{"formula": "reaction Mo(CH2CHCH2)Cp(CO)2* → Mo(CH2CHCH2)Cp(CO)* + CO* on Mo(321)", "xc": "r2SCAN+rVV10//rev-vdW-DF2", "remark": "this method puts whole depositions too far uphill", "surface reaction energy ΔE, each adsorbate in its own cell [eV]": -0.90}
{"formula": "the reaction Rh(CH2CHCHCH2)(Cp)* + O* → Rh(CH2CHCCH2)(Cp)* + OH* on Rh(111)", "xc": "r2SCAN+rVV10//rev-vdW-DF2", "remark": "this method puts whole depositions too far uphill; the slab's lower magnetic state isn't used", "surface reaction energy ΔE, each adsorbate in its own cell [eV]": -0.35}
{"formula": "the reaction CH2NHC* → CH2NC* + H* on Si-terminated CoSi2(111)", "xc": "r2SCAN+rVV10//rev-vdW-DF2", "remark": "not checked against measurements", "surface reaction energy ΔE, each adsorbate in its own cell [eV]": 0.38}
{"formula": "amorphous HfAl2O5", "case": "reaction Al-O + NH3 → Al-NH2 + H-O of one molecule with one Al-O bond, at one 1.79 Å bond picked as typical, with the attacked Al bonded to 4 O, and the leaving O to 1 Al and 2 Hf at angles of 120° and 128° to the bond", "xc": "rev-vdW-DF2 on r2SCAN+rVV10 geometries", "remark": "the same calculation in r2SCAN+rVV10 missed its lab check on reaction energies; a learned potential made the glass; other bonds change too; the search is unsure in glasses with a metal; the attacked bond doesn't fully break", "energy of reaction from the separated gas molecule and glass, negative when energetically favored [eV]": 1.83}
{"formula": "the reaction Ti(CH3CH(CH3)O)3* → Ti(CH3CH(CH3)O)2* + CH3CH(CH3)O* on Al-terminated Al3Ti(110)", "xc": "rev-vdW-DF2", "remark": "this method puts whole depositions too far uphill", "surface reaction energy ΔE, each adsorbate in its own cell [eV]": 0.50}
{"formula": "elementary step CH3Cl* → CH3* + Cl* at the Al/Ni-terminated (110) surface of NiAl", "xc": "r2SCAN+rVV10//rev-vdW-DF2", "remark": "not checked against measurements", "surface reaction energy ΔE, each adsorbate in its own cell [eV]": -1.11}
{"formula": "clean Cu(111) surface", "case": "reaction Hf(MeCp)2Me(OMe) → Hf(MeCp)2(OMe)* + Me* (Hf(MeCp)2Me(OMe) = methoxo(methyl)bis(methylcyclopentadienyl)hafnium) at a full inhibitor layer of butylphosphonic acid (bound by BuPO3H2 → PC4H10O3* + ½ H2; 5.4 per nm²), 1.48 nm² surface unit cell", "xc": "optB88-vdW//r2SCAN+rVV10", "remark": "not checked against measurements; a product has no bond to the surface, and might desorb; a surface atom is drawn up, over an unknown barrier; the inhibitors move aside, over an unknown barrier", "energy of the adsorbed products relative to the separated reactants [eV]": 1.79}
{"formula": "the reaction Al(CH3)3* → Al(CH3)2* + CH3* on W(110)", "xc": "RPBE//rev-vdW-DF2", "remark": "this method puts whole depositions too far uphill", "surface reaction energy ΔE, each adsorbate in its own cell [eV]": -0.79}
{"formula": "clean Ru(0001) surface", "case": "reaction AlMe2(OiPr) → AlMe(OiPr)* + Me* (AlMe2(OiPr) = isopropoxodimethylaluminium) at a full inhibitor layer of (dimethylamino)trimethylsilane (bound by SiMe3(NMe2) → SiC5H14N* + ½ H2; 1.9 per nm²), less one molecule per cell,, 1.57 nm² surface unit cell", "xc": "r2SCAN+rVV10", "remark": "not checked against measurements", "energy of the adsorbed products relative to the separated reactants [eV]": -2.93}
{"formula": "the reaction AlBrCl* → AlBr* + Cl* on Al-terminated γ-TiAl(110)", "xc": "optB88-vdW//rev-vdW-DF2", "remark": "this method puts whole depositions too far uphill", "surface reaction energy ΔE, each adsorbate in its own cell [eV]": 0.25}
{"formula": "SiClOH(ads) → SiOH(ads) + Cl(ads) on Si-terminated tetragonal WSi2(112)", "xc": "RPBE//rev-vdW-DF2", "remark": "not checked against measurements", "surface reaction energy ΔE, each adsorbate in its own cell [eV]": -0.23}
{"formula": "amorphous HfO2 with 6.7 OH per 100 Å² of surface", "case": "reaction OH* + iPrOH → OiPr* + H2O (iPrOH = isopropanol), 1.19 nm² surface unit cell", "xc": "HSE06-D3(BJ)//r2SCAN+rVV10", "remark": "not checked against measurements; one patch of a glass that a learned potential made", "energy of the adsorbed products relative to the separated reactants [eV]": -1.04, "net reaction energy with reactants and products at infinite separation [eV]": -0.16, "product desorption energy [eV]": 0.88}
{"formula": "formation of RuCl3* and SiCl4* from RuCl4* and SiCl3* on the Ru/Si-terminated (110) facet of CsCl-structured RuSi", "xc": "RPBE//rev-vdW-DF2", "remark": "this method puts whole depositions too far uphill", "surface reaction energy ΔE, each adsorbate in its own cell [eV]": 0.32}
{"formula": "silicon-rich hydrogenated amorphous silicon nitride (SiN:H) with 13% H (modelled as Si52N56H16)", "case": "reaction Si-Si + H2O → Si-OH + H-Si of one molecule with one Si-Si bond, at one 2.58 Å bond picked as typical, with the attacked Si bonded to 3 N and 1 Si, and the leaving Si to 3 N and 1 Si at angles of 100°, 117° and 123° to the bond", "xc": "r2SCAN on r2SCAN+rVV10 geometries", "remark": "the same calculation in r2SCAN+rVV10 missed its lab check on reaction energies; the glass is a bond-switching model; other bonds change too", "energy of reaction from the separated gas molecule and glass, negative when energetically favored [eV]": 0.42}
{"formula": "the reaction Al(iPr-amd)Cl* → AlCl* + iPr-amd* on Al/Co-terminated CoAl(110)", "case": "iPr-amd: N,N'-diisopropylacetamidinate", "xc": "optB88-vdW//rev-vdW-DF2", "remark": "this method puts whole depositions too far uphill; the program warned about an electronic state", "surface reaction energy ΔE, each adsorbate in its own cell [eV]": 0.41}
{"formula": "amorphous SiOCN with 11% H (modelled as Si40O40N18C10H14)", "case": "reaction Si-N + HF → Si-F + H-N of one molecule with one Si-N bond, mean over 3 typical bonds", "xc": "rev-vdW-DF2 on r2SCAN+rVV10 geometries", "remark": "the same calculation in r2SCAN+rVV10 missed its lab check on reaction energies; the glass is a bond-switching model; at some sites the attacked bond doesn't fully break", "energy of reaction from the separated gas molecule and glass, negative when energetically favored [eV]": 0.47}
{"formula": "SiCl2CH3* → CH3* + SiCl2* step on the Si-terminated ZrSi2(021) slab (bulk axes ordered c < a < b)", "xc": "r2SCAN+rVV10//rev-vdW-DF2", "remark": "not checked against measurements", "surface reaction energy ΔE, each adsorbate in its own cell [eV]": -0.32}
{"formula": "splitting of surface-bound SiH3Cl into adsorbed SiH3 and one chlorine adatom on the silicon-terminated (111) face of C54-structure TiSi2 precovered with 8.8 extra silicon atoms per square nanometer", "case": "1.36 nm² surface supercell", "xc": "r2SCAN+rVV10//rev-vdW-DF2", "remark": "not checked against measurements", "surface reaction energy ΔE, each adsorbate in its own cell [eV]": -0.60}
{"formula": "bilayer-stepped 4H-SiC(000-1):H surface", "case": "reaction Cl(g) + H* → HCl(g) (abstraction by a radical) at a surface Si atom at a step's edge, surface cell area 2.62 nm²", "xc": "rev-vdW-DF2//r2SCAN+rVV10", "remark": "not checked against measurements; a carrier lies partly on the slab's underside", "net reaction energy including product desorption, from separated reactants to separated products [eV]": -0.74}
{"formula": "clean Si(001)-2×1", "case": "reaction Ga(C2H5)3(g) → Ga(C2H5)2* + C2H5* (dissociative adsorption; the two halves go to facing atoms of two dimer rows) at whichever two nearby dimer atoms give the lowest path (bare Si and bare Si), 2.36 nm² cell", "xc": "rev-vdW-DF2//r2SCAN+rVV10", "remark": "not checked against measurements; a state with two lone dangling bonds may have a lower, spin-polarized form", "E(product) − E(separated reactants) [eV]": -2.48}
{"formula": "the reaction CH3C(CH)CH3* → CH3C(C)CH3* + H* on Ir(111)", "xc": "rev-vdW-DF2", "remark": "not checked against measurements", "surface reaction energy ΔE, each adsorbate in its own cell [eV]": -0.61}
{"formula": "unpassivated clean Al0.25Ga0.75N(10-10) surface", "case": "reaction NH3(g) → NH2* + H* (dissociative adsorption; NH2 goes to the Ga atom and H to the N atom) at two bonded surface atoms (bare Ga and bare N), surface cell area 1.29 nm²", "xc": "r2SCAN+rVV10", "remark": "not checked against measurements; one random arrangement of the alloy", "E(product) − E(separated reactants) [eV]": -2.15}
{"formula": "amorphous Al2O3 with 7.2 OH per nm²", "case": "reaction Hf(OtBu)4 → Hf(OtBu)3* + OtBu* (Hf(OtBu)4 = tetrakis(tert-butoxo)hafnium), 2.22 nm² cell", "xc": "optB88-vdW//r2SCAN+rVV10", "remark": "not checked against measurements; one patch of a glass that a learned potential made; other bonds change too; the slab has a lower form", "annealed-surface reaction energy, separated reactants to adsorbed products [eV]": -2.16}
{"formula": "scission of surface-bound RhH(PF3)3 into surface-bound RhH(PF3)2 and PF3 on the Al/Rh termination of RhAl(110)", "xc": "rev-vdW-DF2", "remark": "this method puts whole depositions too far uphill", "surface reaction energy ΔE, each adsorbate in its own cell [eV]": -0.69}
{"formula": "surface reaction acac(ads) + O(ads) → CH3C(O)CHC(CH2)O(ads) + OH(ads) on Ni(111)", "case": "acac: acetylacetonate", "xc": "optB88-vdW//rev-vdW-DF2", "remark": "not checked against measurements", "surface reaction energy ΔE, each adsorbate in its own cell [eV]": 0.19}
{"formula": "m-ZrO2(-111) hydroxylated with 4.5 bridging OH nm⁻²", "case": "reaction O-H* + Zr(NMe2)4 → O-Zr(NMe2)3* + HNMe2 (Zr(NMe2)4 = tetrakis(dimethylamido)zirconium) at a full inhibitor layer of (dimethylamino)trimethylsilane (bound by SiMe3(NMe2) + H* → SiC3H9* + C2H7N; 3.0 per nm²), less one molecule per cell,, 1.33 nm² surface unit cell", "xc": "ωB97M-V//r2SCAN+rVV10", "remark": "not checked against measurements", "energy of the adsorbed products relative to the separated reactants [eV]": -2.08, "net reaction energy with reactants and products at infinite separation [eV]": -1.19}
{"formula": "non-crystalline Si3N4 with 4.3 surface NH2 and 4.3 surface NH per square nanometer", "case": "reaction NH2* + toluidine → C7H8N* + NH3 (toluidine = p-toluidine), 1.16 nm² surface unit cell", "xc": "ωB97M-V//r2SCAN+rVV10", "remark": "not checked against measurements; its edge-sharing tetrahedra may be unusually reactive; one patch of a glass that a learned potential made; the slab has a lower form", "energy of the adsorbed products relative to the separated reactants [eV]": -0.83, "net reaction energy with reactants and products at infinite separation [eV]": -0.33, "product desorption energy [eV]": 0.50}
{"formula": "reaction Ti(N(CH3)2)2(NH)Cl* → Ti(N(CH3)2)2NCl* + H* on N/Ti-terminated TiN(100)", "xc": "r2SCAN+rVV10//rev-vdW-DF2", "remark": "this method puts whole depositions too far uphill", "surface reaction energy ΔE, each adsorbate in its own cell [eV]": 0.74}
{"formula": "SiH2Br* → SiH2* + Br* on Si-terminated TiSi(210) (b < c < a)", "xc": "optB88-vdW//rev-vdW-DF2", "remark": "not checked against measurements", "surface reaction energy ΔE, each adsorbate in its own cell [eV]": -0.14}
{"formula": "the reaction NH2* → NH* + H* on Si-terminated hexagonal MoSi2(10-11)", "xc": "r2SCAN+rVV10//rev-vdW-DF2", "remark": "not checked against measurements", "surface reaction energy ΔE, each adsorbate in its own cell [eV]": 0.20}
{"formula": "amorphous SiO2 with 4.1 OH per 100 Å² of surface", "case": "reaction O-[C2H6ClSi]* + MoCl5 → O-MoCl4* + [C2H6ClSi]Cl at a full inhibitor layer of dichlorodimethylsilane (bound by SiMe2Cl2 + H* → SiC2H6Cl* + HCl; 2.8 per nm²), 1.45 nm² surface unit cell", "xc": "r2SCAN+rVV10", "remark": "not checked against measurements; one patch of a glass that a learned potential made; the slab has a lower form", "energy of the adsorbed products relative to the separated reactants [eV]": -0.23, "net reaction energy with reactants and products at infinite separation [eV]": 0.22}
{"formula": "reaction Ir(Me-amd)(CO)2* → Ir(Me-amd)(CO)* + CO* on Si-terminated IrSi(011) (axes b < a < c)", "case": "Me-amd: N,N'-dimethylacetamidinate", "xc": "r2SCAN+rVV10//rev-vdW-DF2", "remark": "this method puts whole depositions too far uphill", "surface reaction energy ΔE, each adsorbate in its own cell [eV]": -0.26}